{"formula": "reaction Ru(Me-amd)(CO)2* → Ru(Me-amd)(CO)* + CO* on Ru(10-15)", "case": "Me-amd: N,N'-dimethylacetamidinate", "xc": "RPBE//rev-vdW-DF2", "remark": "this method puts whole depositions too far uphill", "reaction energy E_rxn, non-interacting separate adsorbates [eV]": -0.20}